Computed values

GGA-PBEsol predicts that Co2NI [P-4m2] (remark: doubtful) has a formation energy of 0.29 eV/atom.
GGA-PBEsol predicts that Cu3Br2I [I4/mmm] has a formation energy of -0.15 eV/atom.